We ran r²SCAN on CrMn5Fe2 [I4/mmm] and found that its NN Cr–Mn separation is 2.62 Å, its NN Mn–Fe separation is 2.62 Å and its NN Mn–Mn separation is 2.62 Å. We ran r²SCAN on La4InGa [C2/m] and found that its NN La–La separation is 3.22 Å, its NN La–Ga separation is 3.26 Å and its NN La–In separation is 3.41 Å. When Pd2S3 [Pmmn] is calculated with r2SCAN+rVV10, the NN S–S separation is 2.08 Å and the NN Pd–S separation is 2.33 Å. We ran r²SCAN on LaYGa [P4/nmm] and found that its NN Y–Ga separation is 3.05 Å and its NN La–Ga separation is 3.13 Å. When Cs2CeS3 [Cmcm] is calculated with r2SCAN+rVV10, the NN Ce–S separation is 2.51 Å and the NN Cs–S separation is 3.47 Å. We ran r2SCAN+rVV10 on Sr5Sb3 [P6_3/mcm] and found that its NN Sr–Sb separation is 3.26 Å. When Cs2NaSnOF5 [I4mm] is calculated with r²SCAN, the NN Sn–O separation is 1.90 Å, the NN Sn–F separation is 2.01 Å, the NN Na–O separation is 2.26 Å and the NN Cs–O separation is 3.10 Å. We ran r²SCAN on Ti3VNi12 [P4/mmm] and found that its NN Ni–Ni separation is 2.51 Å, its NN Ti–Ni separation is 2.51 Å and its NN V–Ni separation is 2.51 Å. We ran r²SCAN on CaIr2Zn3 [Cmcm] and found that its NN Ir–Zn separation is 2.50 Å and its NN Ca–Zn separation is 2.98 Å. When YAuO3 [P21/m] is calculated with r²SCAN, the NN Au–O separation is 1.99 Å and the NN Y–O separation is 2.31 Å. We ran r2SCAN+rVV10 on Ca2InGaTe5 [Cmc21] and found that its NN Ga–Te separation is 2.58 Å, its NN In–Te separation is 2.81 Å and its NN Ca–Te separation is 3.19 Å. We ran r²SCAN on VNiZn [I4mm] and found that its NN Ni–Zn separation is 2.52 Å and its NN V–Ni separation is 2.53 Å. When URh2Zn20 [Fd-3m] is calculated with r²SCAN, the NN Rh–Zn separation is 2.50 Å, the NN Zn–Zn separation is 2.60 Å and the NN U–Zn separation is 3.05 Å. We ran r²SCAN on Ba2Mg16Ag [R3m] and found that its NN Mg–Ag separation is 2.88 Å, its NN Mg–Mg separation is 3.00 Å, its NN Ba–Ag separation is 3.65 Å and its NN Ba–Mg separation is 3.76 Å. When Ba3Ca2As4 [C2/m] is calculated with r2SCAN+rVV10, the NN As–As separation is 2.50 Å, the NN Ca–As separation is 2.83 Å and the NN Ba–As separation is 3.22 Å. When ordered In0.75Al1.25O3 [Ia-3d] is calculated with r²SCAN, the NN Al–O separation is 1.76 Å and the NN In–O separation is 2.26 Å. When GaNpSn2Br8 [P2/m] is calculated with r2SCAN+U, the NN Sn–Br separation is 2.88 Å, the NN Np–Br separation is 2.91 Å and the NN Ga–Br separation is 3.06 Å. When EuPtIn [Pnma] is calculated with r²SCAN, the NN Pt–In separation is 2.80 Å and the NN Eu–Pt separation is 3.08 Å. When Ca2Au9Ga3 [C222] is calculated with r²SCAN, the NN Au–Ga separation is 2.67 Å, the NN Ga–Ga separation is 2.67 Å, the NN Au–Au separation is 2.80 Å and the NN Ca–Au separation is 2.99 Å. When TiV14W [Cmmm] is calculated with r²SCAN, the NN V–V separation is 2.51 Å, the NN Ti–V separation is 2.62 Å and the NN V–W separation is 2.62 Å. We ran r2SCAN+U on ZnCoPu2O8 [Cmmm] and found that its NN Pu–O separation is 1.89 Å, its NN Zn–O separation is 1.93 Å and its NN Co–O separation is 1.94 Å. We ran r2SCAN+rVV10 on ordered In0.5Al0.5Cl2 [Pnma] and found that its NN Al–Cl separation is 2.14 Å and its NN In–Cl separation is 3.14 Å. When Sr3Co2Ga3 [C2/m] is calculated with r²SCAN, the NN Co–Co separation is 2.31 Å, the NN Co–Ga separation is 2.42 Å, the NN Sr–Co separation is 2.90 Å and the NN Sr–Ga separation is 3.30 Å. When VCoB [Pmma] is calculated with r²SCAN, the NN B–B separation is 1.81 Å, the NN Co–B separation is 2.07 Å and the NN V–B separation is 2.22 Å.